Crystal & Symmetry & Theory & Mean density of states in a window of roughly ±0.2 eV centred on E$_F$ [states/eV per atom] & Mean Fermi speed [10⁵ m/s] \\
\hline
BaZn$_2$Si & R3m & PBEsol+SOC & 0.505 & 4.072 \\